gas-phase dissociative ionization e⁻ + Hf(NMe2)2(OMe) → Hf(NMe2)(OMe)⁺ + NMe2 + 2 e⁻
functional: ωB97M-V//ωB97X-D3(BJ)
remark: not checked against measurements
thermochemical threshold Eth(0 K): 9.65 eV

P at the Σ5(001) twist GB in fcc Cu, dopant on Cu site, 3.13 dopant atoms/nm²
functional: r2SCAN + Landauer transport
remark: this method missed its lab check on pure metals' clean boundaries; the solute changed the boundary's structure; may not be converged
additional specific resistance due to the solute: 0.38 fΩ m²
resistance-area product: 0.538 fΩ m²
mean probability of electron backscattering at the interface: 37.3 %
area-normalized Landauer conductance: 0.6934 ×10¹⁵ S/m²

gas-phase reaction cyclo[CH(CH2CH3)CH2CH2CH2CH2] → cyclo[CH2CH2CH2CH2CH] + C2H5
functional: CCSD(T)//PBE0-D3(BJ)
enthalpy of reaction at 298 K: 354.3 kJ/mol

single Sc atom on freestanding 1H-TaS2 monolayer with an S divacancy formed by removing the top and bottom S atoms of one column
functional: RPBE on rev-vdW-DF2 geometries
remark: the same calculation in r2SCAN+rVV10 missed its lab check
binding energy at the most stable site, relative to the free atom (positive = bound): 5.30 eV
saddle-point energy for permeation relative to the free atom: -2.61 eV
most favorable site energy, adatom on the perfect sheet as reference: 0.37 eV
transition-state energy of through-layer migration, adatom on the pristine layer as reference: 3.06 eV

gas-phase dissociative electron attachment e⁻ + InH(NMe3) → In(NMe3)⁻ + H
functional: CCSD(T)//ωB97X-D3(BJ)
remark: not checked against measurements
thermochemical threshold Eth(0 K): 2.56 eV

α-cristobalite SiO2(101) with single silanols (one OH per surface Si) at 4.9 per nm², reaction Al-O-H* + Hf(NMe2)4 → Al-O-Hf(NMe2)3* + HNMe2 (next cycle's ligand exchange; following O-H* + AlMe3 → O-AlMe2* + CH4 and then O-AlMe2* + H2O → O-AlMe(OH)* + CH4 and then O-AlMe(OH)* + H2O → O-Al(OH)2* + CH4; the grafted Al is bonded to one O and one OH of the surface), cell cross-section 1.63 nm² parallel to the surface
functional: rev-vdW-DF2//r2SCAN+rVV10
remark: r2SCAN+rVV10 missed its lab check on barriers; a barrierless path may exist; a higher saddle may lie on the way; a lower path may exist; other bonds change too
activation energy from the adsorbed state: 0.62 eV
TS energy vs. separated reactants: -1.28 eV
reverse barrier from the adsorbed products: 0.78 eV
maximum uphill energy along the full pathway through desorption, from any state to any later one: 1.49 eV

reaction NiHF(g) → NiH(g) + F(g)
functional: ωB97M-V//ωB97X-D3(BJ)
remark: not checked against measurements
bond dissociation energy at 0 K: 4.28 eV

Ga-substituted Al0.75Sc0.25N in the layered hexagonal phase, kept flat, with Ga at 25% cation-site occupancy, fully relaxed Al24Sc12Ga12N48 supercell, one special quasi-random structure
functional: r²SCAN
remark: not checked against measurements
energy difference from the wurtzite phase, E − E_wurtzite: 197.3 meV per formula unit

gas-phase reaction RuO4 + Si(OH)2(OSiH3)2 → RuO3(OSi(OH)(OSiH3)2)(OH), second reactant: a molecular model of a geminal silanol; surface modeled: silica
functional: transition-state theory with Eckart tunneling on ωB97M-V//ωB97X-D3(BJ)
remark: not checked against measurements
log₁₀ reaction probability per collision (100 °C, high-pressure limit): -21.9
log₁₀ reaction probability per collision (200 °C, high-pressure limit): -18.5
log₁₀ reaction probability per collision (300 °C, high-pressure limit): -16.3
log₁₀ reaction probability per collision (400 °C, high-pressure limit): -14.7

wurtzite InN [P63mc], O on N's site, charge +1, no free-carrier scattering, 1e20 defects/cm³
functional: r2SCAN + T-matrix and Boltzmann transport
remark: this method missed its lab check on dopants that give free carriers; the defect's scattering is probably a little low
average inverse phonon lifetime due to defects at 0.5 THz: 0.0013 ns⁻¹
average inverse phonon lifetime due to defects at 1 THz: 0.030 ns⁻¹
average inverse phonon lifetime due to defects at 1.5 THz: 0.20 ns⁻¹
average inverse phonon lifetime due to defects at 2 THz: 0.91 ns⁻¹
average inverse phonon lifetime due to defects at 3 THz: 8.8 ns⁻¹
average inverse phonon lifetime due to defects at 4 THz: 6.7 ns⁻¹

Al/Ni-terminated Cmmm Ni5Al3(110) with a flat, clean surface, primitive surface cell, with the a axis shorter than b
functional: r²SCAN
top interlayer relaxation Δd12 (negative = contraction): -5.1 %

gaseous CH2=NH⁺, doublet, cation of: methanimine
functional: ωB97X-D3(BJ)
shortest distance between bonded carbon and hydrogen atoms: 1.100 Å
longest C–H bond distance: 1.105 Å
carbon–nitrogen distance: 1.227 Å
internuclear distance of the N–H bond: 1.021 Å

amorphous oxide with a metal composition of In:Ga:Zn = 1:4:1, Ga atom (neighbours O at 1.79, 1.88 and 1.92 Å; nearest metal In at 3.12 Å; 1.79 Å from the defect) with the most spin in its sphere at an O vacancy (charge +1; the missing O was bonded to 1 In and 2 Ga; nearest metals In at 1.4 Å, Ga at 1.8 Å, Ga at 3.2 Å, Ga at 3.3 Å and Ga at 3.4 Å)
functional: r²SCAN
remark: a learned potential made the glass; this form is never the stable one in HSE06
s-like net spin within the atom's PAW radius: 0.058 electrons
p-orbital spin population in the atom's PAW sphere: 0.079 electrons
d-projected spin population within the atomic PAW sphere: 0.012 electrons

CNH2(a) → NH2(a) + C(a) on the tungsten (110) surface
functional: rev-vdW-DF2
C-N separation at the saddle point for the dissociating bond: 2.07 Å
modulus of the imaginary harmonic frequency of the transition structure on a rigid slab: 445 1/cm
Q_ads^TS (Bader, net): -1.27 e
zero-point energy correction to the forward activation energy: -0.10 eV

surface step SiH2OC(CH3)(CHC(CH3)(O))* → SiHOC(CH3)(CHC(CH3)(O))* + H* on the Co/Si-terminated CoSi2(110) surface
functional: harmonic transition-state theory on rev-vdW-DF2
remark: this method missed its lab check on barriers
log10 kf(200 °C) in s⁻¹: 11.9
log10 kf(300 °C) in s⁻¹: 12.2
log10 kf(400 °C) in s⁻¹: 12.4
log10 of the backward rate constant in site⁻¹ s⁻¹ at 300 °C and unit coverages: 13.1

an O vacancy in amorphous In-Ga-Zn oxide (In:Ga:Zn = 4:1:1), 174-atom sample no. 6
functional: HSE06
remark: a learned potential made the glass; not checked against measurements
Em (long-range, from the deepest site), q = +2: 1.11 eV

gas-phase reaction Ag(hfac)(PMe3) → Ag(hfac) + PMe3, hfac: hexafluoroacetylacetonato
functional: a collision-limit estimate on ωB97M(2)//PBE0-D3(BJ)
remark: not checked against measurements
maximum possible log10 k∞ at 200 °C, k∞ in s⁻¹: -1.1
maximum possible log10 k∞ at 300 °C, k∞ in s⁻¹: 2.2
maximum possible log10 k∞ at 400 °C, k∞ in s⁻¹: 4.6

one absorbed water molecule (undissociated or split into a hydroxyl pair) in an amorphous oxide with cation ratio In:Ga:Zn = 3:2:1, at a site beside a void where it rests at charge 0 as two hydroxyls, with O bonded to Ga at 1.96 Å, In at 2.11 Å, and O bonded to Ga at 2.01 Å, Zn at 2.15 Å, In at 2.28 Å
functional: DD-PBE0
remark: a learned potential made the glass; not checked against measurements, and a related check on crystals missed; one site in one model
energy change on splitting the molecule into two hydroxyl groups: -0.83 eV

an adlayer of CH3 on Si-terminated ZrSi2(021) (axes c < a < b), 0.92 nm² cell
functional: rev-vdW-DF2
remark: not checked against measurements; the surface itself rearranges; at best metastable in rev-vdW-DF2; may be far too high, as forms that rebuild the surface were set aside
average adsorption energy per adsorbate at a coverage of 12.0 nm⁻² (negative if bound): -1.75 eV

Pca2₁ HfO2 with 6.25% La on cation sites, compensated by vacancies on 1.56% of O sites, film orientation (001), biaxial strain +3%, alloy model: one Hf30La2O63 SQS, domain state: single, tensor axes: 1 = long axis, 3 = P direction from the fluorite reference
functional: LDA
remark: not checked against measurements
piezoelectric coefficient e33: -2.43 C m⁻²
piezoelectric coefficient e31: -3.41 C m⁻²
piezoelectric coefficient e32: -2.11 C m⁻²
piezoelectric coefficient e15: -0.77 C m⁻²
piezoelectric coefficient e24: 0.31 C m⁻²

gas-phase proton-transfer reaction CuCl + HCOOH → Cu(HCOO) + HCl
functional: collision-limit rate theory on PBE0-D3(BJ)//ωB97X-D3(BJ)
remark: the same calculation in ωB97M-V missed its lab check on rates; no saddle was found, and the real rate may be far lower; the pair may be trapped as a complex
log10 k∞ at 100 °C (upper limit, k∞ in cm³ molecule⁻¹ s⁻¹): -16.6
log10 k∞ at 200 °C (upper limit, k∞ in cm³ molecule⁻¹ s⁻¹): -15.2
log10 k∞ at 300 °C (upper limit, k∞ in cm³ molecule⁻¹ s⁻¹): -14.2
log10 k∞ at 400 °C (upper limit, k∞ in cm³ molecule⁻¹ s⁻¹): -13.5

anatase polymorph of TiO2 with 1 O-site vacancy and substitution of 2 Ti by Ga per 16 formula units, most stable configuration found, cell and ions fully relaxed, P2/m symmetry, ideal anatase axes (a ≤ b)
functional: LDA
remark: the same calculation in PBEsol on the r2SCAN+rVV10 structure missed its lab check; its symmetry isn't settled
a-axis high-frequency permittivity ε∞: 6.32
ε∞ along b: 5.96
ε∞ (E ∥ c): 5.82

amorphous In-Ga-Zn oxide (In:Ga:Zn = 1:3:2), Zn atom (neighbours O at 1.93, 2.05 and 2.08 Å; nearest metal Zn at 2.82 Å; 2.65 Å from the defect) with the most spin in its sphere at an O vacancy holding one H (charge 0; as H on metal; the missing O was bonded to 2 Ga and 1 Zn; nearest metals Ga at 1.8 Å, Ga at 1.9 Å, Zn at 2.6 Å, Ga at 3.5 Å and Zn at 3.6 Å)
functional: r²SCAN
remark: a learned potential made the glass; this form is never the stable one in HSE06
s-like net spin within the atom's PAW radius: 0.093 electrons
p-orbital spin population in the atom's PAW sphere: 0.061 electrons
d-projected spin population within the atomic PAW sphere: -0.003 electrons

gas-phase reaction GeMe3F → GeMe2F + Me
functional: a collision-limit estimate on r2SCAN-D4//PBE0-D3(BJ)
remark: not checked against measurements
maximum possible log10 k∞ at 200 °C, k∞ in s⁻¹: -15.9
maximum possible log10 k∞ at 300 °C, k∞ in s⁻¹: -9.8
maximum possible log10 k∞ at 400 °C, k∞ in s⁻¹: -5.6